{"formula": "SiGe5N8", "sg": "Pm", "case": "neutral N vacancy (site 1 of 8), 28-atom cell", "xc": "DFT (r2SCAN)", "theoretical largest energy gap near the Fermi level [eV]": 1.360, "theoretical E_LUMO − E_HOMO [eV]": 0.397}
{"formula": "cubic ILi", "sg": "Fm3̄m", "observed": "band gap 5.9 eV", "xc": "HSE06@PBE", "theoretical largest energy gap near the Fermi level [eV]": 5.214, "theoretical E_LUMO − E_HOMO [eV]": 5.214}